DFT results

Calculations on a neutral C interstitial in Y5Ge3 [Fmmm] (32-atom cell, Y-rich) with PET-MAD-S 1.6 (machine-learned potential) yield an E_f of 0.34 eV.

With hybrid DFT (HSE06), we obtain for Sn2Ge3SeTe4 [#44] a calculated Eg of 0.19 eV.

With DFT (PBEsol), we obtain for the (010) surface of CsVCl6 [C2/m] (6.9 Å film) an E_surf of 0.04 J/m².

With DFT-LDA, we obtain for a neutral Sn vacancy defect (VSn) in Ti6PdSn [#200] (32-atom cell) a N(E) within ~0.4 eV of EF of 1.394 states/eV per atom.